Calculated properties

Crystal & Symmetry & System & Method & Remark & Result & measured \\
\hline
3R-WS2 & R3m, #160 & - & vdW-DF-cx & - & calculated band-gap energy 0.9 eV & optical gap = 2.07 eV (3R) \\
rock-salt AgCl & Fm-3m, #225 & - & PBE & - & reciprocal of the direction-averaged inverse hole effective mass 0.708 m0 & - \\
BiSbSeTe2 & - & 2D sheet, bilayer, 180° twist, Te on top of Sb & HSE06 & doubtful & valence band maximum below the vacuum level 5.0 eV & - \\
Zn3Cd3S2Se2Te2 & Pc, #7 & 2/2 superlattice & PET-OMat-S (machine-learned potential) & - & bulk modulus B_0 47 GPa & - \\
SnSSe & - & 2D sheet, parallel bilayer, S-on-Se stacking & optB86b-vdW & doubtful & electron affinity (EA) 5.3 eV & - \\
Cd2ZnHgS2Se2 & R3m, #160 & 1/1 superlattice & Stillinger-Weber (force field) & - & bulk modulus B_0 63 GPa & - \\
TaNbO4F2 & Pmmm, #47 & 3/3 superlattice & B3LYP & - & calculated band-gap energy 2.9 eV & - \\
magnesium zinc selenide (MgZnSe2) & Pca21, #29 & 2/2 superlattice & PBEsol & - & electron band mass 0.15 m0 & - \\